With DFT-PBE, we obtain for LaScAlGaO6 [R3, no. 146] (remark: doubtful: it includes the strain energy of another functional's geometry) a mixing energy relative to LaAl2GaO6 and LaSc2GaO6 in the R3 structure of -32.20 meV/atom.